ZnY₃N (No. 221) by DFT-PBEsol -> average DOS within approximately ±0.2 eV of the Fermi level 0.845 states/eV per atom, polycrystalline shear modulus in the Voigt-Reuss-Hill approximation 62.42 GPa, Young's modulus (Voigt–Reuss–Hill average) 151.7 GPa, second-order elastic constant C11 184.3 GPa, second-order elastic constant C12 41.02 GPa, second-order elastic constant C44 56.93 GPa
BiSbV2O8 (P2), +4.5% biaxial strain in the (100) plane by DFT-PBEsol -> E_strained − E_unstrained 9.031 meV atom⁻¹, ⟨σ∥⟩ (tension positive) 1.694 GPa
Y₂Co₂RhSi (No. 12) by PET-OMat-S (machine-learned potential) -> lowest q = 0 optical phonon frequency ν_opt (minus sign if imaginary) 89.14 cm^-1
lime (CaO), -0.8% biaxial strain in the (111) plane by r2SCAN+D3(BJ)-ATM -> calculated min. direct gap 4.541 eV; vs expt.: unstrained CaO (NaCl type, Fm-3m): smallest direct gap = 6.88 eV (single crystal, 2 K, direct gap at X point)
K2PtS2 (Cmc21), at 1 GPa by DFT-HSE06 -> calculated electronic band gap 2.47 eV
LiY₂AuO₂Te₂ (No. 115), +2.4% uniaxial strain along [100] by HISS (remark: without LO-TO splitting) -> maximum zone-center phonon frequency (no LO-TO splitting) 483 cm^-1
Pt₂Ni₃ (No. 166) by optB88-vdW -> net magnetic moment μ 0.49 μ_B/atom
KLi₂As (No. 166) by DFT-PBEsol -> electron band mass 0.17 m₀
Ta2CrMn2Re (C2/m) by DFT-r2SCAN (remark: doubtful) -> lowest q = 0 optical phonon frequency ν_opt (minus sign if imaginary) 113.3 cm^-1
CuCo₂Al₃ (No. 123) by MS-B86bl -> E_form -0.51 eV per atom
HfZr₂Ti₆CN₂ (No. 8) by PET-OMat-S (machine-learned potential) -> E_form -0.83 eV per atom
SrCu₃SO₃ (No. 6) by MACE-MPA-0 (machine-learned potential) -> volume 15.8 A^3/atom
Cr3Si-type Mo₃Al by DFT (LDA) -> volume 14.6 A^3/atom
MgHfZrAg (No. 99) by PET-OMat-S (machine-learned potential) -> E_form -0.12 eV per atom
Rb₂PbCd₂Se₄ (No. 12), +3% uniaxial strain along [010], other dimensions held by DD-RSH-CAM -> calculated min. direct gap 3.052 eV
Cs₂HfBr₅I (No. 107), -2% uniaxial strain along [110] by PET-OMat-S (machine-learned potential) -> E_strained − E_unstrained 0.424 meV atom⁻¹, applied uniaxial stress (σ > 0 for tension) -0.166 GPa